Computed values

Compound; Space group; Method; Theoretical energy band gap [eV]
La2O2Te; I4/mmm; HISS; 3.1